First-principles data

FeRuCl<sub>6</sub> (No. 149) | r²SCAN+U | density: 3.15 g/cm³ | energy above competing phases: -2 meV/atom
tetragonal CsPb<sub>2</sub>Cl<sub>5</sub> | GGA-PBE | density: 4.58 g/cm³ | energy above competing phases: 1 meV/atom | cohesive energy: 3.16 eV/atom
SrPdIn (Pnma) | r²SCAN+rVV10 | density: 6.99 g/cm³ | energy above competing phases: -16 meV/atom | cohesive energy: 3.73 eV/atom | states at Fermi level: 0.47 per eV per atom
Cu<sub>3</sub>FeSnS<sub>5</sub> (No. 8) | r²SCAN | density: 4.54 g/cm³ | energy above competing phases: 38 meV/atom | cohesive energy: 3.88 eV/atom
Rb<sub>2</sub>LuIO<sub>6</sub> (No. 225) | r²SCAN | density: 6.73 g/cm³ | energy above competing phases: -27 meV/atom | cohesive energy: 4.21 eV/atom
Sc<sub>2</sub>UO<sub>6</sub> (No. 136) | GGA-PBE | density: 5.96 g/cm³ | energy above competing phases: -22 meV/atom | cohesive energy: 7.05 eV/atom
CrB (Pnma) | GGA-PBE | density: 6.22 g/cm³ | energy above competing phases: 36 meV/atom | cohesive energy: 5.68 eV/atom | states at Fermi level: 0.82 per eV per atom; vs experimental value: CrB (Cmcm): density = 6.1 g/cm³ (288 K)
monoclinic YNaI2Br2 (P2/m, monoclinic) | GGA-PBE | density: 2.68 g/cm³ | energy above competing phases: 24 meV/atom | cohesive energy: 3.36 eV/atom
Si<sub>6</sub>O<sub>11</sub>Cl<sub>2</sub> (No. 42) | GGA-PBE | density: 1.88 g/cm³ | energy above competing phases: 17 meV/atom | cohesive energy: 5.97 eV/atom
Y<sub>4</sub>Rh<sub>4</sub>Si<sub>7</sub> (No. 67) | r²SCAN | density: 5.92 g/cm³ | energy above competing phases: 26 meV/atom | cohesive energy: 5.77 eV/atom | states at Fermi level: 0.39 per eV per atom
Cs<sub>4</sub>BiMgCl<sub>3</sub> (No. 129) | r²SCAN+rVV10 | density: 3.93 g/cm³ | energy above competing phases: 36 meV/atom | cohesive energy: 3.01 eV/atom
Li5Cu3Re8O32 (P2) | r²SCAN | density: 3.13 g/cm³ | energy above competing phases: 28 meV/atom | cohesive energy: 5.32 eV/atom
(Cl2O)(Cl2)2·H2O (P21) | r²SCAN+D4 | density: 2.01 g/cm³ | energy above competing phases: 108 meV/atom
ZrMnGe (No. 62) | r²SCAN | density: 7.10 g/cm³ | energy above competing phases: 6 meV/atom | cohesive energy: 4.97 eV/atom | states at Fermi level: 0.26 per eV per atom
monoclinic FeCuBaSe3 (C2/m, monoclinic) | r²SCAN | density: 5.46 g/cm³ | energy above competing phases: -25 meV/atom | cohesive energy: 4.09 eV/atom
C4H6S4 (P-1) | r²SCAN+rVV10 | density: 1.69 g/cm³ | energy above competing phases: 166 meV/atom | cohesive energy: 4.05 eV/atom
AgAl3As2Se2 (P-4m2) | r²SCAN | density: 4.33 g/cm³ | energy above competing phases: 18 meV/atom | cohesive energy: 3.72 eV/atom
geikielite (MgTiO3) (R-3) | r²SCAN | density: 3.90 g/cm³ | cohesive energy: 6.22 eV/atom; vs experimental value: density = 3.895 g/cm³ (geikielite, 299 K, X-ray cell volume)
dysprosium oxide chloride (No. 166) | r²SCAN+rVV10 | density: 6.22 g/cm³ | energy above competing phases: 12 meV/atom
cubic perovskite SrNbO3 (Pm-3m) | HSE | density: 5.83 g/cm³
FeNiBeSi (No. 129) | GGA-PBE | density: 6.37 g/cm³ | energy above competing phases: -20 meV/atom | cohesive energy: 5.00 eV/atom | states at Fermi level: 0.35 per eV per atom
LiFe(SO4)F2 (P-1) | r²SCAN+U | density: 2.87 g/cm³ | energy above competing phases: 16 meV/atom
Mn6BeB2H (Fmmm) | r²SCAN | density: 6.80 g/cm³ | energy above competing phases: 82 meV/atom | cohesive energy: 3.94 eV/atom | states at Fermi level: 0.23 per eV per atom
MgWRh<sub>6</sub> (No. 225) | r²SCAN | density: 12.18 g/cm³ | energy above competing phases: 3 meV/atom | cohesive energy: 5.56 eV/atom | states at Fermi level: 0.62 per eV per atom
BaPd(IO<sub>3</sub>)<sub>4</sub> (No. 1) | GGA-PBE | density: 4.80 g/cm³ | energy above competing phases: -8 meV/atom | cohesive energy: 3.35 eV/atom
K4V2O7 (P1) | r²SCAN | density: 2.72 g/cm³ | cohesive energy: 4.98 eV/atom
Li<sub>13</sub>Ni<sub>2</sub>N<sub>4</sub> (No. 156) | r²SCAN | density: 1.74 g/cm³ | energy above competing phases: 32 meV/atom | cohesive energy: 2.92 eV/atom | states at Fermi level: 0.12 per eV per atom
Y<sub>2</sub>GaGe<sub>2</sub> (No. 127) | r²SCAN | density: 6.01 g/cm³ | cohesive energy: 4.56 eV/atom | states at Fermi level: 0.415 per eV per atom
WMoCl<sub>4</sub>F<sub>2</sub> (No. 8) | r²SCAN+rVV10 | density: 4.74 g/cm³ | energy above competing phases: 56 meV/atom | cohesive energy: 4.28 eV/atom
NaBaRh (No. 63) | r²SCAN+rVV10 | density: 4.32 g/cm³ | energy above competing phases: 30 meV/atom | cohesive energy: 3.15 eV/atom | states at Fermi level: 0.50 per eV per atom
TiTaP (P-62m) | r²SCAN | density: 9.68 g/cm³ | cohesive energy: 6.25 eV/atom | states at Fermi level: 0.897 per eV per atom
Ba<sub>2</sub>RuO<sub>5</sub> (No. 123) | r²SCAN | density: 5.69 g/cm³ | energy above competing phases: 72 meV/atom | cohesive energy: 5.17 eV/atom | states at Fermi level: 0.12 per eV per atom